First-principles data

r2SCAN, with a whole hole predicts that zircon (ZrSiO4) (element: Si, hole: whole) has a first inflection point of the Si K-edge with a full core hole of 1844.1 eV, a photon energy of the first Si K-edge NEXAFS peak (FCH) of 1847.6 eV, a full-core-hole (FCH) Si 1s photoabsorption cross section at the lowest-energy peak of 0.435 Mb and a Si K-edge XAS energy at maximum intensity, E_max (FCH) of 1847.6 eV.